WSnS4 in No. 8 was studied in r2SCAN+rVV10, where its mean spacing of neighbouring layers equals 5.969 angstrom.
GeBiSbTe4 in Pm was studied in r2SCAN+rVV10, where its mean spacing of neighbouring layers equals 14.12 angstrom.
Within rVV10, InSbTe2 in No. 11 is found to have a mean spacing of neighbouring layers of 12.84 angstrom.
MgGe2I6 in C2/m was studied in r2SCAN+rVV10, where its mean spacing of neighbouring layers equals 6.921 angstrom.
CdClI in No. 11 was studied in HSE06+D3, where its mean spacing of neighbouring layers equals 6.848 angstrom.